DFT results

We ran rev-vdW-DF2 on the reaction Al(C2H5)3* → Al(C2H5)2* + C2H5* on Al-terminated Al3Ti(110) precovered with 17.9 Ti per nm² (1.4 nm² cell) (remark: this method missed its lab check on clean surfaces' barriers; the program warned about an electronic state; an adsorbed state may be short-lived; it may split as it lands; no saddle, and the path may rise further) and found that its ΔE_max of the proposed path vs. adsorbed reactant is 0.03 eV.
When Si₂H₆* → SiH₃SiH₂* + H* on the Si-terminated CoSi₂(111) surface with 1.8 PF₃/nm² preadsorbed (1.12 nm² cell) is calculated with optB88-vdW//rev-vdW-DF2 (remark: the same calculation in rev-vdW-DF2 missed its lab check on clean surfaces' barriers; the barrier may be far too high, as the top wasn't joined to the reactant; no saddle, as the path falls straight to the products), the ΔE_max of the proposed path vs. adsorbed reactant is 0.48 eV.
When the reaction NiCp(NO)* → Ni(NO)* + (Cp)* on Ni/Si-terminated NiSi(010) (axes b < a < c) is calculated with rev-vdW-DF2 (remark: this method missed its lab check; no saddle, and the path may rise further), the ΔE_max of the proposed path vs. adsorbed reactant is 0.84 eV and the barrier along the proposed path, relative to the gas-phase reactant is -2.00 eV.
We ran rev-vdW-DF2 on WF₆* dissociation into WF₅* and F* on the Si-terminated (112) surface of tetragonal WSi₂ with 4.8 preadsorbed I atoms per nm² (1.24 nm² cell) (remark: this method missed its lab check on clean surfaces' barriers; the surface itself rearranges; the layer rearranges into a higher form than its reference, and a lower one may exist; the barrier may be far too high, as the top wasn't joined to the reactant; no saddle, as the path falls straight to the products) and found that its ΔE_max of the proposed path vs. adsorbed reactant is 0.79 eV and its barrier along the proposed path, relative to the gas-phase reactant is 0.57 eV.
We ran rev-vdW-DF2 on the reaction MoF4* → MoF3* + F* on Si-terminated Mo3Si(110) precovered with 17.7 Si per nm² (1.35 nm² cell) (remark: this method missed its lab check on clean surfaces' barriers; the surface itself rearranges; the search may have missed a lower arrangement of the layer; no saddle, as the path falls straight to the products; the top lies below the separated reactants or products) and found that its ΔE_max of the proposed path vs. adsorbed reactant is -0.08 eV.
When AlH* dissociation to Al* and H* on the Pt(111) surface is calculated with r2SCAN+rVV10//rev-vdW-DF2 (remark: the same calculation in rev-vdW-DF2 missed its lab check; no saddle, as the path falls straight to the products), the ΔE_max of the proposed path vs. adsorbed reactant is 0.20 eV.
When the elementary step *H₂O₂ → 2 *OH on Mo(110) in the presence of 12.5 preadsorbed CO species per nm² (1.12 nm² cell) is calculated with rev-vdW-DF2 (remark: this method missed its lab check on clean surfaces' barriers; no saddle was found on the path), the ΔE_max of the proposed path vs. adsorbed reactant is 0.00 eV and the peak energy of the proposed pathway relative to the adsorbed products at infinite separation is 4.84 eV.